First-principles data

Formula  Symmetry  System  Method  Remark  Result
Mg4ZnGa  No. 97  -  PET-OMat-S (machine-learned potential)  -  enthalpy of formation -0.08 eV per atom
TlCdRhCl6  No. 149  biaxial ε∥ = -0.5%, (10-10) plane  HSE06 hybrid DFT  -  calculated E_gap 3.26 eV
Ti3TaAl4  No. 12  -  HSE06 hybrid DFT  -  calculated E_gap 0.00 eV
ordered Mg0.4Cd0.6S  No. 44  -  r2SCAN meta-GGA  -  enthalpy of formation -1.16 eV per atom
CaZnAsI  R-3m  -  HSE06+D3  -  lowest zone-center optical phonon frequency (negative if imaginary) 31.79 cm-1
PbZnSn2Se4  No. 47  -  r2SCAN meta-GGA  -  theoretical density 6.688 g/cm³; average nearest-neighbor distance 2.844 Å; a-axis lattice constant 4.077 Å; cell parameter along the b axis 5.987 Å; c lattice constant 8.399 Å; ⟨d⟩ from the Zn site to its 6 NNs 2.810 Å
Ca6Sn2O  Fm-3m  -  DFT (PBEsol)  -  isotropic aggregate VP 5.138 km/s; speed of sound (shear waves, polycrystal) 3.254 km/s; θD^el 361.0 K
Zr3NiO  No. 63  -  MACE-MPA-0 (machine-learned potential)  -  lowest zone-center optical phonon frequency (negative if imaginary) 64.26 cm-1
Hf3Ir6Zn2Ga  No. 71  -  DFT (PBEsol)  -  calculated E_gap 0.00 eV
SrCaAlTaO6  No. 216  -  r2SCAN meta-GGA  -  average ε∞ 4.022; directionally averaged long-wavelength refractive index 2.006; ne − no 0.000
SnNbGe2  Pmc21  -  PET-OMat-S (machine-learned potential)  -  polycrystalline shear modulus in the Voigt-Reuss-Hill approximation 35.82 GPa; modulus of elasticity (Hill average) 95.30 GPa; Voigt-Reuss-Hill Poisson ratio ν_VRH 0.330; isotropic aggregate VP 4.370 km/s; speed of sound (shear waves, polycrystal) 2.201 km/s; θD^el 270.5 K
LuScCCl2  No. 10  -  rVV10  doubtful: it relaxed to a cell whose proportions differ from the given one's by over 8%  average volume per atom 19.4 Å^3/atom
Ga2Se2Te  Immm  -  vdW-DF3-opt2  -  enthalpy of formation -0.25 eV per atom
MgAu2Al  No. 225  -  HSE06 hybrid DFT  -  calculated E_gap 0.00 eV
MgIn2GeN4  No. 121  biaxial ε∥ = -1%, (100) plane  PET-OMAD-S (machine-learned potential)  -  lowest zone-center optical phonon frequency (negative if imaginary) 133.2 cm-1
Ca3InN  No. 221  -  SevenNet-l3i5 (machine-learned potential)  -  average volume per atom 24.3 Å^3/atom